Simulation summary

## the reaction SiH2Cl2* → SiHCl2* + H* on Si-terminated MnP-type RhSi(011) (axes b < a < c) precovered with 4.4 PF3 per nm², 1.58 nm² cell
harmonic transition-state theory on rev-vdW-DF2 results
remark: this method missed its lab check on clean surfaces' barriers
log10 of the forward rate constant in s⁻¹ (200 °C): 6.4
log10 of the forward rate constant in s⁻¹ (300 °C): 7.1
log10 of the forward rate constant in s⁻¹ (400 °C): 7.7
log10 of the backward rate constant in s⁻¹ (300 °C, per site at unit coverages): 8.0
log10 of the reaction probability per collision from the gas (300 °C, if the layer doesn't block it): -6.3

## the reaction ZrCl* → Zr* + Cl* on Al-terminated D023-ZrAl3(110)
harmonic transition-state theory on r2SCAN+rVV10//rev-vdW-DF2 results
remark: the same calculation in rev-vdW-DF2 missed its lab check on barriers
log10 of the forward rate constant in s⁻¹ (200 °C): -1.9
log10 of the forward rate constant in s⁻¹ (300 °C): 0.6
log10 of the forward rate constant in s⁻¹ (400 °C): 2.3
log10 of the backward rate constant in s⁻¹ (300 °C, per site at unit coverages): 7.9